First-principles data

| Crystal | Case | Method | Remark | Result |
|---|---|---|---|---|
| zinc-blende SiGe | silicon-site boron paired with a silicon vacancy, an ordered alloy, net spin 1 μB at charge -2 and 0 μB at charge -3 | HISS | the spin is unsure; the same atoms are lower as another defect; a lower electronic state was found; the pair isn't bound at some charges; such values missed their lab check | emission bandwidth at 0 K for hole capture by a center of charge -3 0.09 eV |
| dissociation of adsorbed RuCl₂(CO)₃ into adsorbed RuCl(CO)₃ and Cl on B-precovered Ru(0001) (23.6 B atoms per nm²) | 1.02 nm² cell | harmonic transition-state theory on rev-vdW-DF2 | this method missed its lab check on clean surfaces' barriers; the surface itself rearranges; the layer has a lower arrangement that the search missed; the saddle has no imaginary mode on a rigid slab; the search may have missed a lower arrangement of the layer; may be too fast, as any rise to the separated fragments isn't counted; further bonds break past the saddle | base-10 logarithm of the forward reaction rate constant in s⁻¹ at 200 °C 10.3; base-10 logarithm of the forward reaction rate constant in s⁻¹ at 300 °C 10.8; base-10 logarithm of the forward reaction rate constant in s⁻¹ at 400 °C 11.1 |